C3Sb4 (P321) by r²SCAN+rVV10 → ΔH<sub>f</sub> 0.03 eV/atom
Ca8 O24 Si1 Ti7 (P-1, triclinic) by B3LYP → ΔH<sub>f</sub> -3.39 eV/atom
Ni3Mo2N4 (C2/m) by r2SCAN meta-GGA → ΔH<sub>f</sub> -0.03 eV/atom
Ni3 O9 Sr4 (P321, trigonal) by r²SCAN+U → ΔH<sub>f</sub> -2.10 eV/atom
As5 Ge3 Sc1 (P3m1, trigonal) by r²SCAN+rVV10 → ΔH<sub>f</sub> -0.36 eV/atom
Mn3 S4 (C2/m, monoclinic) by r²SCAN+rVV10 → ΔH<sub>f</sub> -0.86 eV/atom
Hf1 In2 O5 (P-1, triclinic) by r2SCAN meta-GGA → ΔH<sub>f</sub> -2.51 eV/atom
Bi1 O1 Y1 (P-1, triclinic) by r²SCAN+rVV10 → ΔH<sub>f</sub> -2.45 eV/atom
Br1 I1 Mg1 (P3m1, trigonal) by r²SCAN+rVV10 → ΔH<sub>f</sub> -1.44 eV/atom
CoPb (P63/mmc) by r2SCAN meta-GGA → ΔH<sub>f</sub> 0.36 eV/atom
LiCuAl2Te4 (I-4) by r²SCAN+rVV10 → ΔH<sub>f</sub> -0.60 eV/atom
Bi4 Cu2 Sn2 Sr1 (P1, triclinic) by r2SCAN meta-GGA → ΔH<sub>f</sub> -0.20 eV/atom
Nb2 Pd1 Sc1 (P4mm, tetragonal) by r2SCAN meta-GGA → ΔH<sub>f</sub> -0.20 eV/atom
La1 Lu1 Te3 (Pnma, orthorhombic) by r²SCAN+rVV10 → ΔH<sub>f</sub> -1.71 eV/atom
Cr4 Li1 Ni1 S8 (F-43m, cubic) by r2SCAN meta-GGA → ΔH<sub>f</sub> -1.00 eV/atom
Fe6 H1 (P4/mmm, tetragonal) by r2SCAN meta-GGA → ΔH<sub>f</sub> 0.02 eV/atom